Computed values

compound  space group  functional  result
B2 Ca1 O6 Pb1  R-3, #148  r2SCAN  mean Bader atomic volume of calcium 11.9 Å3; mean Bader atomic volume of lead 13.5 Å3; mean Bader atomic volume of boron 1.6 Å3; mean Bader atomic volume of oxygen 14.7 Å3
Bi1 Cl8 K1 Pb2  P2/m, #10  r2SCAN+rVV10  mean Bader atomic volume of potassium 20.9 Å3; mean Bader atomic volume of lead 24.8 Å3; mean Bader atomic volume of bismuth 20.4 Å3; mean Bader atomic volume of chlorine 34.8 Å3
Ag6 Sc1 Zn8  R-3, #148  r2SCAN  mean Bader atomic volume of scandium 12.4 Å3; mean Bader atomic volume of silver 19.2 Å3; mean Bader atomic volume of zinc 15.2 Å3
Co1 O6 Te1 Ti1  P-31c, #163  r2SCAN+U  mean Bader atomic volume of cobalt 9.8 Å3; mean Bader atomic volume of titanium 6.8 Å3; mean Bader atomic volume of tellurium 8.4 Å3; mean Bader atomic volume of oxygen 12.5 Å3
Mg1 Rh2 Zr1  P4/mmm, #123  r2SCAN  mean Bader atomic volume of magnesium 5.2 Å3; mean Bader atomic volume of zirconium 12.9 Å3; mean Bader atomic volume of rhodium 23.1 Å3
Cu1 Nb2 Te4  C2/m, #12  r2SCAN  mean Bader atomic volume of copper 13.9 Å3; mean Bader atomic volume of niobium 16.0 Å3; mean Bader atomic volume of tellurium 30.4 Å3
In2 Pt9 Rh1  P4/mmm, #123  r2SCAN  mean Bader atomic volume of rhodium 13.5 Å3; mean Bader atomic volume of platinum 16.7 Å3; mean Bader atomic volume of indium 12.7 Å3
B1 P2 Rb3  C2/c, #15  r2SCAN+rVV10  mean Bader atomic volume of rubidium 29.8 Å3; mean Bader atomic volume of boron 18.3 Å3; mean Bader atomic volume of phosphorus 40.5 Å3
Cr2O5  P-1  r2SCAN+U+rVV10  mean Bader atomic volume of chromium 7.4 Å3; mean Bader atomic volume of oxygen 15.2 Å3
KVH2Cl8  P-1  r2SCAN+rVV10  mean Bader atomic volume of potassium 21.9 Å3; mean Bader atomic volume of vanadium 7.7 Å3; mean Bader atomic volume of hydrogen 3.5 Å3; mean Bader atomic volume of chlorine 29.9 Å3
PbSe (lead monoselenide)  Cmcm, #63  r2SCAN+rVV10  mean Bader atomic volume of lead 25.6 Å3; mean Bader atomic volume of selenium 31.2 Å3
LaMgIn2  Fm-3m  r2SCAN  mean Bader atomic volume of lanthanum 24.6 Å3; mean Bader atomic volume of magnesium 9.2 Å3; mean Bader atomic volume of indium 36.8 Å3
Sc6Mg5Sb  Cmmm  r2SCAN  mean Bader atomic volume of scandium 17.4 Å3; mean Bader atomic volume of magnesium 24.3 Å3; mean Bader atomic volume of antimony 43.1 Å3
La2NiAu2  C2/m  r2SCAN  mean Bader atomic volume of lanthanum 22.8 Å3; mean Bader atomic volume of nickel 17.8 Å3; mean Bader atomic volume of gold 28.9 Å3
Ba2HI2Cl  P-4m2  r2SCAN+rVV10  mean Bader atomic volume of barium 27.5 Å3; mean Bader atomic volume of hydrogen 16.8 Å3; mean Bader atomic volume of iodine 48.3 Å3; mean Bader atomic volume of chlorine 27.7 Å3
H1 K1 O10 P3 Sm1  P-1, #2  r2SCAN  mean Bader atomic volume of potassium 20.9 Å3; mean Bader atomic volume of samarium 14.8 Å3; mean Bader atomic volume of hydrogen 1.4 Å3; mean Bader atomic volume of phosphorus 2.9 Å3; mean Bader atomic volume of oxygen 16.3 Å3